Simulation summary

MgAg2GeSe4 in Ama2 by PBEsol → cell volume per atom 25.3 A^3/atom
Ba<sub>5</sub>Zn<sub>6</sub> in No. 187 by r2SCAN → mass per unit volume 5.247 g/cm^3, mean nearest-neighbour distance 3.097 Å, a 5.941 Å, lattice parameter c 11.17 Å, mean first-shell distance at the Zn site 3.116 Å
Ga3AlN4 in P3m1, +1.6% uniaxial strain along [0001] by r2SCAN → a 3.158 Å, lattice parameter c 20.91 Å, mass per unit volume 5.373 g/cm^3, mean nearest-neighbour distance 1.931 Å, minimum distance from Al to its nearest neighbors 1.906 Å, largest Al–ligand distance in the first coordination shell 1.917 Å
TcCuF<sub>6</sub> in No. 148, ε<sub>biax</sub> = +1.5% in the (0001) plane by AM05 → theoretical electronic band gap 0.00 eV
B<sub>7</sub>NAs<sub>6</sub> in No. 119 by HSE06 → theoretical smallest direct gap 1.023 eV
V<sub>5</sub>CuC<sub>2</sub> in No. 71 by PET-MAD-S 1.6 (machine-learned potential) → lowest optical phonon frequency at Γ (imaginary shown as negative) 122.8 cm⁻¹
MoMnSe<sub>4</sub> in No. 12 by SOGGA → D(E) averaged from about 0.2 eV below to about 0.2 eV above E<sub>F</sub> 0.647 states/eV per atom, spin polarization around the Fermi energy 8.61 %, maximum local spin moment 2.539 μB
NiPt in No. 38, uniaxial [001] strain of -0.5% by r2SCAN → largest Pt–ligand distance in the first coordination shell 2.794 Å, avg. transverse strain ε<sub>T</sub> 0.173 %
Tl<sub>3</sub>WO<sub>3</sub>F<sub>3</sub> in No. 146 by HSE06 → cell volume per atom 19.5 A^3/atom
GaBN2 in P3m1, +2% biaxial strain in the (0001) plane by MVS → electron effective mass 0.33 m_0
tin(II) bromide (SnBr<sub>2</sub>) in No. 62 by LDA → electron effective mass 0.45 m_0
cubic Laves phase uranium dialuminide by WC → net magnetic moment μ 0.74 Bohr magnetons per atom
Mo<sub>3</sub>GaC<sub>2</sub> in No. 194 by PET-OMat-S (machine-learned potential) → bulk modulus B 200 GPa
AgTlMnTe2 in F222, at 1 GPa by HSE06 → largest Te–ligand distance in the first coordination shell 2.816 Å, relative volume change -3.448 %
CsAgAu<sub>2</sub>Se<sub>2</sub> in No. 12 by LAK (remark: doubtful: it includes the strain energy of another functional's geometry) → heat of formation -0.65 eV atom⁻¹
In<sub>5</sub>BP<sub>4</sub>Sb<sub>2</sub> in No. 8 by HSE06 (remark: doubtful: it includes the strain energy of another functional's geometry) → heat of formation -0.06 eV atom⁻¹
Fe<sub>4</sub>CoNi<sub>15</sub> in No. 123 by SevenNet-l3i5 (machine-learned potential) → lowest optical phonon frequency at Γ (imaginary shown as negative) 66.72 cm⁻¹
ScIn3C3 in P63/mmc by PET-OMat-S (machine-learned potential) → lowest optical phonon frequency at Γ (imaginary shown as negative) 44.23 cm⁻¹
Pd<sub>2</sub>AgSb in No. 123 by PBEsol (remark: without LO-TO splitting) → top zone-centre optical mode 182 cm⁻¹
ordered Ge<sub>0.5</sub>Si<sub>3.5</sub>C in No. 8 by PET-OMat-S (machine-learned potential) → Debye temperature from elastic wave velocities 650.0 K
Ba<sub>2</sub>CaUO<sub>6</sub> in No. 225 by MACE-MPA-0 (machine-learned potential) → isotropic aggregate V<sub>P</sub> 5.020 km/s, shear sound speed (polycrystalline) 2.729 km/s, Debye temperature from elastic wave velocities 352.9 K
Rh<sub>4</sub>AuMg<sub>3</sub> in No. 141, at 5 GPa by PET-OMAD-S (machine-learned potential) → cell volume per atom 14.2 A^3/atom
LiTiPtGa in No. 216 by PBEsol+DMFT → theoretical electronic band gap 1.05 eV
Gd<sub>6</sub>TaO<sub>12</sub> in No. 148 by MACE-MPA-0 (machine-learned potential) (remark: without LO-TO splitting) → top zone-centre optical mode 702 cm⁻¹
Fe6MnGe in P4/mmm by PET-OMat-S (machine-learned potential) → elastic tensor component C<sub>44</sub> 118.1 GPa, polycrystalline Poisson's ratio ν (Hill average) 0.322, isotropic aggregate V<sub>P</sub> 5.564 km/s, shear sound speed (polycrystalline) 2.851 km/s, Debye temperature from elastic wave velocities 421.2 K
RuFeIr<sub>4</sub> in No. 47 by SevenNet-0 (machine-learned potential) (remark: without LO-TO splitting) → top zone-centre optical mode 163 cm⁻¹
ordered In<sub>0.5</sub>Ga<sub>0.5</sub>P in No. 156 by LDA → theoretical smallest direct gap 0.541 eV [expt.: In0.5Ga0.5P (alloy, F-43m): band gap 1.98 eV]
GeSeTe in Immm, at 1.5 GPa by rVV10 → cell volume per atom 29.7 A^3/atom
La<sub>4</sub>FeCuCo<sub>2</sub>Ge<sub>8</sub> in No. 8 by r2SCAN → D(E) averaged from about 0.4 eV below to about 0.4 eV above E<sub>F</sub> 0.510 states/eV per atom
PbTiGeO5 in C2/c, on the lattice of CaTiGeO5 by HSE06 → theoretical smallest direct gap 2.964 eV
Sc<sub>2</sub>Cu<sub>11</sub>AuIn<sub>2</sub> in No. 139 by r2SCAN → D(E) averaged from about 0.4 eV below to about 0.4 eV above E<sub>F</sub> 0.384 states/eV per atom
Ti4MnPd3 in P4/mmm by r2SCAN+rVV10 → heat of formation -0.47 eV atom⁻¹